Computed values

- As₂La₂O₂PdRh (P4̄m2): DFT-r2SCAN spectral width of the indefinite-permittivity range 1.25 eV, mean imaginary dielectric constant ε₂ due to interband transitions at wavelengths of 800 to 2500 nm 6.0
- CuIn₃Sr₂ (Fmmm): DFT-r2SCAN optical absorption per unit volume of a small spherical particle in water between 400 and 700 nm 29 μm²/μm³, optical absorption per unit volume of a small spherical particle in water between 700 and 1350 nm 6.0 μm²/μm³
- B₂Fe₂Ni (P4/mbm): DFT-r2SCAN average Bader volume per Fe atom 8.8 Å3, average Bader volume per Ni atom 9.9 Å3, average Bader volume per B atom 7.7 Å3
- AlCu₁₁La (C2/m): DFT-r2SCAN dNN(Cu–Al) 2.41 Å, closest Cu–Cu contact distance 2.41 Å, dNN(La–Cu) 3.06 Å